With GGA-PBEsol, we obtain for Zn substituting for Al in B20 PtAl (P213) (1 in 16) (remark: doubtful) an electronic density of states near the Fermi level (within about 0.4 eV) of 0.237 states/eV per atom.
Calculations on H(O) (site 5 of 7) in Re3MoO12 (#65) (8.33% H) with LDA (remark: doubtful) yield an electronic density of states near the Fermi level (within about 0.4 eV) of 0.316 states/eV per atom.
With r²SCAN, we obtain for neutral V(Zr) in ZrTiN2 (#156) (36-atom cell) an electronic density of states near the Fermi level (within about 0.4 eV) of 0.301 states/eV per atom.
With GGA-PBEsol, we obtain for Pt(Cu) in θ-Al2Cu (#140) (25% Pt) an electronic density of states near the Fermi level (within about 0.4 eV) of 0.337 states/eV per atom.
With GGA-PBEsol, we obtain for SnCSi6 (Pm) an electronic density of states near the Fermi level (within about 0.4 eV) of 0.166 states/eV per atom and an energy relative to the composition-weighted average of SnSi3 and CSi3 in their P3m1 forms of 16.82 meV atom⁻¹.
Calculations on Zr(Hf) (next to 6 C) in Hf2CN (#166) (under -0.5% of biaxial strain in the (0001) plane ({111} on the underlying cubic axes), 25% Zr) with LDA yield an electronic density of states near the Fermi level (within about 0.4 eV) of 0.244 states/eV per atom.
Calculations on ZrSc2N3 (#71) with GGA-PBEsol yield an electronic density of states near the Fermi level (within about 0.4 eV) of 0.182 states/eV per atom, an intraband plasma frequency ω_p (isotropic average) of 5.655 eV, a directionally averaged resistivity–mean free path product of 13.33 10⁻¹⁶ Ω m² and an energy relative to the composition-weighted average of ZrN and ScN in their Fm-3m forms of -50.54 meV atom⁻¹.
Calculations on Bi(Si) (next to 2 Mo, 5 Si and 3 W) in W2MoSi6 (#12) (1 in 30) with GGA-PBEsol yield an electronic density of states near the Fermi level (within about 0.4 eV) of 0.150 states/eV per atom.
Calculations on neutral V(Ge) (site 2 of 3) in Sn2Ge3Si7 (#156) (36-atom cell) with r²SCAN yield an electronic density of states near the Fermi level (within about 0.4 eV) of 0.203 states/eV per atom.
With GGA-PBEsol, we obtain for CoIrNi2Si8 (#166) an electronic density of states near the Fermi level (within about 0.4 eV) of 0.210 states/eV per atom, an arithmetic mean of the Voigt and Reuss shear moduli of 64.66 GPa, a Young's modulus (Voigt–Reuss–Hill average) of 172.6 GPa, a C11 of 268.4 GPa, a C12 of 129.1 GPa and a C13 of 117.3 GPa.
With r²SCAN, we obtain for neutral Te(In) (6-fold site) in In3Te4 (#227) (28-atom cell) an electronic density of states near the Fermi level (within about 0.4 eV) of 0.410 states/eV per atom.
Calculations on C(P) in In3NPAs (#156) (1 in 4) with GGA-PBEsol yield an electronic density of states near the Fermi level (within about 0.4 eV) of 0.140 states/eV per atom.
With GGA-PBEsol, we obtain for Li(Ni) (next to 2 Cu and 6 Sn) in Ni2AuCuSn4 (#10) (1 in 8) an electronic density of states near the Fermi level (within about 0.4 eV) of 0.413 states/eV per atom.
With LDA, we obtain for HfZrNbS6 (#8) (remark: doubtful) an electronic density of states near the Fermi level (within about 0.4 eV) of 0.319 states/eV per atom.
With GGA-PBE, we obtain for Ga(Al) (next to 3 Al and 3 Mg) in BaMg2Al2 (#8) (1 in 12) an electronic density of states near the Fermi level (within about 0.4 eV) of 0.554 states/eV per atom.
With optB88-vdW, we obtain for a neutral Nb vacancy (site 1 of 2) in TaNb3N4 (P-6m2) (32-atom cell) an electronic density of states near the Fermi level (within about 0.4 eV) of 0.264 states/eV per atom.
With LDA, we obtain for O(C) (next to 2 Hf, 2 Nb and 2 Ta) in HfTaNb2C4 (#65) (12.5% O) an electronic density of states near the Fermi level (within about 0.4 eV) of 0.287 states/eV per atom.
Calculations on F(C) in Zr4C3N (#221) (1 in 12) with GGA-PBE yield an electronic density of states near the Fermi level (within about 0.4 eV) of 0.214 states/eV per atom.
Calculations on IrPtCu (#156) with SCAN (remark: doubtful) yield an electronic density of states near the Fermi level (within about 0.4 eV) of 1.000 states/eV per atom.
With GGA-PBEsol, we obtain for Fe(Al) (next to 4 Ir, 1 Ni and 3 Ru) in RuIr2NiAl4 (#166) (3.57% Fe) (remark: doubtful) an electronic density of states near the Fermi level (within about 0.4 eV) of 0.401 states/eV per atom and a DOS spin polarization near E_F of -6.07 %.
Calculations on Se(Sb) in β-AgMgSb (1 in 8) with GGA-PBE yield an electronic density of states near the Fermi level (within about 0.4 eV) of 0.275 states/eV per atom.
Calculations on Hf2TiVO8 (#10) with r²SCAN (remark: doubtful) yield an electronic density of states near the Fermi level (within about 0.4 eV) of 0.067 states/eV per atom and a DOS spin polarization near E_F of 99.74 %.
Calculations on HfNb2CN2 (#164) with GGA-PBE yield an electronic density of states near the Fermi level (within about 0.4 eV) of 0.356 states/eV per atom.
With LDA, we obtain for Pt4SSe7 (#6) an electronic density of states near the Fermi level (within about 0.4 eV) of 0.251 states/eV per atom.
Calculations on Mn2Al5 (#127) with GGA-PBEsol yield an electronic density of states near the Fermi level (within about 0.4 eV) of 0.513 states/eV per atom, a DOS spin polarization near E_F of -23.99 % and a maximum atom-resolved spin moment of 1.998 μB.
With r²SCAN, we obtain for In(Si) in fluorite-type NiSi2 (1 in 16) an electronic density of states near the Fermi level (within about 0.4 eV) of 0.246 states/eV per atom.
With LDA, we obtain for neutral V(Ge) (4-fold site) in CaBe2Ge2 (#129) (30-atom cell) an electronic density of states near the Fermi level (within about 0.4 eV) of 0.158 states/eV per atom.
Calculations on Sb(Sn) (site 2 of 2) in NbSn2 (#70) (4.17% Sb) with r²SCAN yield an electronic density of states near the Fermi level (within about 0.4 eV) of 0.483 states/eV per atom.
Calculations on A15 Nb3Ge with RPBE (remark: doubtful) yield an electronic density of states near the Fermi level (within about 0.4 eV) of 1.050 states/eV per atom.
With revTPSS, we obtain for filled skutterudite LaFe4P12 (remark: doubtful) an electronic density of states near the Fermi level (within about 0.4 eV) of 0.288 states/eV per atom.
With GGA-PBEsol, we obtain for WMo3N4 (#187) an electronic density of states near the Fermi level (within about 0.4 eV) of 0.409 states/eV per atom.
Calculations on a neutral Zr-on-Nb antisite in ZrNbO4 (P-4m2) (24-atom cell) with GGA-PBEsol yield an electronic density of states near the Fermi level (within about 0.4 eV) of 0.413 states/eV per atom.